Computed values

Crystal & System & Theory & Remark & Quadrupole coupling C_Q of ¹¹⁵In [MHz] \\
\hline
amorphous indium gallium zinc oxide with an atomic ratio of In:Ga:Zn = 3:1:1 & In atom (bonded to 5 O and 1 H; to 5 O without the defect; 2.18 Å from the defect) at interstitial H (charge -1; as H on metal; nearest metals In at 1.8 Å, In at 2.2 Å, In at 2.8 Å, Ga at 3.6 Å and In at 3.6 Å) & LAK on r2SCAN geometries & such values missed their lab check, which had only other elements; a learned potential made the glass; the structure isn't a minimum in HSE06; usually not the lowest form at this charge; includes a lasting rearrangement of the glass & -260 \\